harmonic transition-state theory on rev-vdW-DF2 gives the reaction of adsorbed N,N'-dimethylacetamidinate with adsorbed H2O to give adsorbed N,N'-dimethylacetamidine and adsorbed OH on Ru(10-15) (HMe-amd: N,N'-dimethylacetamidine, Me-amd: N,N'-dimethylacetamidinate) (remark: this method missed its lab check on barriers; no saddle, as the path falls straight to the products) a log₁₀(k1/s⁻¹), forward step, per site with θ = 1 for each adsorbed reactant, T = 200 °C of 8.3, a log₁₀(k1/s⁻¹), forward step, per site with θ = 1 for each adsorbed reactant, T = 300 °C of 8.8, a log₁₀(k1/s⁻¹), forward step, per site with θ = 1 for each adsorbed reactant, T = 400 °C of 9.1 and a log10(k_rev/s⁻¹) at 300 °C, per site at unit coverages of 7.6.
harmonic transition-state theory on rev-vdW-DF2 predicts that AlH2(N(CH3)2)(a) → AlH(N(CH3)2)(a) + H(a) on molybdenum(110) (remark: this method missed its lab check on barriers) has a log₁₀ of the forward rate constant kf (s⁻¹) at 200 °C of 12.7, a log₁₀ of the forward rate constant kf (s⁻¹) at 300 °C of 12.7, a log₁₀ of the forward rate constant kf (s⁻¹) at 400 °C of 12.8 and a log10 of the probability of reaction per surface impingement from the gas at 300 °C of 0.0.